Simulation summary

When the O-site N dopant in low-density a-InGaZnO4 (5.24 g/cc) (at the oxygen site bound to gallium at 1.86 and 1.90 Å and to zinc at 2.03 and 2.27 Å prior to defect formation) is calculated with DD-PBE0 (remark: a learned potential made the glass; not checked against measurements, and a related check on crystals missed; one site in one model), the reaction energy for filling the oxygen vacancy with ½N2 (charge state 0 → -1, Fermi level at the CBM, negative if favorable) is -1.40 eV and the reaction energy for filling the oxygen vacancy with ½N2 (charge state +2 → -1, Fermi level at the CBM, negative if favorable) is -1.95 eV.

We ran HSE06 hybrid DFT on a-InGaZnO (In:Ga:Zn = 2:1:2) with one O atom replaced by N (threefold O site in the pristine host, with Zn at 1.98 Å and In at 2.08 and 2.09 Å) (remark: a learned potential made the glass; not checked against measurements, and a related check on crystals missed; one site in one model) and found that its reaction energy for filling the oxygen vacancy with ½N2 (charge state 0 → -1, Fermi level at the CBM, negative if favorable) is 0.83 eV and its reaction energy for filling the oxygen vacancy with ½N2 (charge state +2 → -1, Fermi level at the CBM, negative if favorable) is 1.03 eV.

We ran HSE06 hybrid DFT on F_O in amorphous Ga-Zn oxide (Ga:Zn = 2:1) (O site originally coordinated by two Ga at 1.83 and 1.94 Å and one Zn at 2.09 Å) (remark: a learned potential made the glass; not checked against measurements; one site in one model) and found that its reaction energy for filling the oxygen vacancy with ½F2 (charge state 0 → +1, Fermi level at the CBM, negative if favorable) is -3.96 eV and its reaction energy for filling the oxygen vacancy with ½F2 (charge state +2 → +1, Fermi level at the CBM, negative if favorable) is -5.35 eV.

When N on O's site in amorphous In-Zn oxide (In:Zn = 2:1) (mean over sites) is calculated with HSE06 (relaxed in HSE06) (remark: a learned potential made the glass; not checked against measurements, and a related check on crystals missed), the reaction energy for filling the oxygen vacancy with ½N2 (charge state +2 → -1, Fermi level at the CBM, negative if favorable) is 2.06 eV.